Calculated properties

Calculations on Au3Zn2 (space group R-3m) with r2SCAN (remark: doubtful: it includes the strain energy of another functional's geometry) yield an E_f of -0.05 eV per atom.

Calculations on trigonal In3Al3N5P (space group P3m1) (biaxial ε∥ = +1.5%, (0001) plane) with PBEsol yield a mean atomic volume of 14.7 Å^3/atom.

With PBEsol, we obtain for tetragonal LaCoAgSi2 (space group I-4m2) an E_f of -0.52 eV per atom.

With GFN1-xTB (tight binding), we obtain for B8N7P (space group Pm) (-1.6% uniaxial strain along [010]) a strain energy of 3.843 meV atom⁻¹ and a uniaxial normal stress (compression negative) of -11.72 GPa.